Compound  Space group  Theory  Volume [Å³/atom]
CuCo3O4  Cmce  r2SCAN+U  9.7
HfAs  Fm-3m  GGA-PBE  19.9